Simulation summary

Ru (Fm-3m), in uniaxial strain normal to (111), lateral lattice held
functional: RPBE
σ_true (tension, ε = 1.2%): 6.81 GPa
σ_true (tension, ε = 3%): 15.9 GPa

germanium (P63/mmc, No. 194), hexagonal-diamond structure, in tension along [10-10], other stresses relaxed
functional: RPBE
σ_true (tension, ε = 15%): 10.5 GPa
σ_true (tension, ε = 17.5%): 11.1 GPa
σ_true (tension, ε = 20%): 11.3 GPa
σ_true (tension, ε = 22.5%): 11.2 GPa
σ_true (tension, ε = 25%): 10.7 GPa

scandium trialuminide (Pm-3m, No. 221), L12 structure, in tension along [210], other stresses relaxed
functional: DFT (PBEsol)
σ_true (tension, ε = 1%): 1.78 GPa
σ_true (tension, ε = 2.5%): 4.17 GPa
σ_true (tension, ε = 5%): 7.22 GPa
σ_true (tension, ε = 7.5%): 8.72 GPa
σ_true (tension, ε = 10%): 9.81 GPa
σ_true (tension, ε = 12.5%): 10.8 GPa

titanium(III) nitride (Fm-3m, No. 225), ordered substitutional alloy with Si occupying 1/8 of the Ti sites, neutral Ti7SiN8 cell of symmetry Fm-3m, in tension along [100], other stresses relaxed
functional: DFT (PBEsol)
σ_true (tension, ε = 12.5%): 32.8 GPa
σ_true (tension, ε = 15%): 29.7 GPa